Calculated properties

[rev-vdW-DF2] As in place of one N atom 0.8 Å below the N-terminated ε-TaN(10-11) surface, As relaxes off the site: h_As above the clean-surface top atomic plane = 0.98 Å, off-centre displacement of the arsenic atom = 1.82 Å, r(As–nearest Ta) = 2.56 Å, r(As–nearest N) = 2.99 Å, As Bader charge = -0.73 e, maximum displacement of the host atoms = 0.17 Å
[rev-vdW-DF2] Al-terminated Al3Ti(110) slab with As substituted at one Al site 5.4 Å below the surface: h_As above the clean-surface top atomic plane = -5.35 Å, off-centre displacement of the arsenic atom = 0.01 Å, r(As–nearest Al) = 2.73 Å, r(As–nearest Ti) = 2.80 Å, As Bader charge = -1.53 e, maximum displacement of the host atoms = 0.11 Å
[rev-vdW-DF2] substitutional As at a lattice site 0.7 Å below the stepped Mo(321) surface: h_As above the clean-surface top atomic plane = -0.50 Å, off-centre displacement of the arsenic atom = 0.32 Å, r(As–nearest Mo) = 2.62 Å, As Bader charge = -0.66 e, maximum displacement of the host atoms = 0.09 Å
[rev-vdW-DF2] As substituting for one Co atom 1.9 Å beneath the (0001) surface of ferromagnetic Co: h_As above the clean-surface top atomic plane = -1.96 Å, off-centre displacement of the arsenic atom = 0.02 Å, r(As–nearest Co) = 2.49 Å, As Bader charge = -0.20 e, change in the slab's magnetic moment = -2.8 μB, maximum displacement of the host atoms = 0.07 Å
[rev-vdW-DF2] substitutional As at the Ru site 4.3 Å below the Al-terminated RuAl(100) surface: h_As above the clean-surface top atomic plane = -4.48 Å, off-centre displacement of the arsenic atom = 0.18 Å, r(As–nearest Al) = 2.66 Å, r(As–nearest Ru) = 2.69 Å, As Bader charge = -0.93 e, maximum displacement of the host atoms = 0.17 Å
[rev-vdW-DF2] As_Rh in the outermost atomic layer of Rh(110): h_As above the clean-surface top atomic plane = -0.04 Å, off-centre displacement of the arsenic atom = 0.04 Å, r(As–nearest Rh) = 2.57 Å, As Bader charge = 0.11 e, maximum displacement of the host atoms = 0.03 Å
[rev-vdW-DF2] As in place of one Nb atom 4.1 Å below the Si-terminated NbSi2(10-12) surface (remark: metastable, as a structure with a displaced host atom lies lower): h_As above the clean-surface top atomic plane = -3.87 Å, off-centre displacement of the arsenic atom = 0.71 Å, r(As–nearest Si) = 2.49 Å, r(As–nearest Nb) = 2.71 Å, As Bader charge = -0.48 e, maximum displacement of the host atoms = 0.41 Å
[rev-vdW-DF2] Al-terminated Al3Ta(110) slab with As substituted at one Al site 5.3 Å below the surface: h_As above the clean-surface top atomic plane = -5.32 Å, off-centre displacement of the arsenic atom = 0.02 Å, r(As–nearest Al) = 2.74 Å, r(As–nearest Ta) = 2.82 Å, As Bader charge = -1.27 e, maximum displacement of the host atoms = 0.10 Å
[rev-vdW-DF2] tetragonal MoSi2(110) surface (Mo/Si-terminated) containing one As-on-Mo point defect 0.1 Å deep, As relaxes off the site (remark: metastable, as the impurity lies lower away from the site): h_As above the clean-surface top atomic plane = 1.38 Å, off-centre displacement of the arsenic atom = 1.82 Å, r(As–nearest Si) = 2.31 Å, As Bader charge = -0.51 e, maximum displacement of the host atoms = 0.48 Å
[rev-vdW-DF2] Sc-terminated ScSi(010) slab with As substituted at one Sc site 2.6 Å below the surface, axes c < a < b: h_As above the clean-surface top atomic plane = -3.31 Å, off-centre displacement of the arsenic atom = 0.68 Å, r(As–nearest Si) = 2.34 Å, As Bader charge = -0.73 e, maximum displacement of the host atoms = 0.26 Å
[rev-vdW-DF2] substitutional As at a site 3.8 Å below the Ir(100) surface (remark: the real surface reconstructs, unlike this one): h_As above the clean-surface top atomic plane = -3.78 Å, off-centre displacement of the arsenic atom = 0.01 Å, r(As–nearest Ir) = 2.73 Å, As Bader charge = 0.35 e, maximum displacement of the host atoms = 0.04 Å
[rev-vdW-DF2] As_Cu in the outermost atomic layer of Cu(100): h_As above the clean-surface top atomic plane = 0.28 Å, off-centre displacement of the arsenic atom = 0.28 Å, r(As–nearest Cu) = 2.57 Å, As Bader charge = -0.29 e, maximum displacement of the host atoms = 0.07 Å